We ran r²SCAN on an O atom (bonded to 1 In, 1 Ga and 1 Zn; 3.66 Å from the defect) at interstitial H (charge -1; as H on metal; nearest metals In at 1.8 Å, Ga at 2.7 Å, Zn at 2.9 Å, Ga at 2.9 Å and In at 2.9 Å) in melt-quenched amorphous InGaZnO₄ (quench rate 3 K/ps) (remark: not checked against measurements; a learned potential made the glass; usually not the lowest form at this charge; includes a lasting rearrangement of the glass; without the cell's charged background, about 0.2 eV higher per unit of positive charge; with the core hole its sign may differ) and found that its initial-state O 1s binding energy relative to the average for oxygen in the defect-free film is -0.13 eV and its O 1s binding energy shift without final-state effects, relative to the same atom in the absence of the defect is -0.19 eV.